{"formula": "Ti(112̄0) surface", "sg": "P6/mmm, #191", "case": "6.8 Å film", "xc": "MACE-MPA-0 (machine-learned potential)", "γ_surf [J m⁻²]": 1.9, "measured": "Ti (phase not stated): mean surface energy = 1.69 J/m² (at melting point)"}
{"formula": "FeNi2Zn", "sg": "Pmmm", "case": "(110) surface, 8.1 Å film", "xc": "DFT-PBE", "remark": "doubtful: it includes the strain energy of another functional's geometry", "γ_surf [J m⁻²]": 2.0}
{"formula": "rock-salt TiN(110) surface", "case": "7.5 Å film", "xc": "MACE-MPA-0 (machine-learned potential)", "γ_surf [J m⁻²]": 2.6}
{"formula": "PbCdTe₂(112̄0) surface", "sg": "R3̄m, #166", "case": "8.8 Å film", "xc": "DFT-PBEsol", "γ_surf [J m⁻²]": 0.3}
{"formula": "zinc-blende CdSe(110) surface", "case": "10.7 Å film", "xc": "PBE+D3(BJ)", "remark": "doubtful: it includes the strain energy of another functional's geometry", "γ_surf [J m⁻²]": 0.5}
{"formula": "ordered Sn₀.₅Ge₀.₂₅Si₀.₂₅(010) surface", "sg": "Cm, #8", "case": "5.5 Å film", "xc": "r2SCAN+rVV10", "remark": "doubtful: it includes the strain energy of another functional's geometry", "γ_surf [J m⁻²]": 0.5}
{"formula": "O3-NaRhO2", "sg": "R-3m", "case": "(11-20) surface, 9.4 Å film", "xc": "DFT-PBEsol", "γ_surf [J m⁻²]": 1.9}
{"formula": "HfPt₂Se₅Te(010) surface", "sg": "Cm, #8", "case": "7.5 Å film", "xc": "DFT-r2SCAN", "remark": "doubtful: it includes the strain energy of another functional's geometry", "γ_surf [J m⁻²]": 0.8}